Calculated properties

Crystal; Symmetry; Functional; Shear modulus [GPa]; Modulus of elasticity in tension [GPa]
InOsO4; P21/c; r2SCAN; 85; 225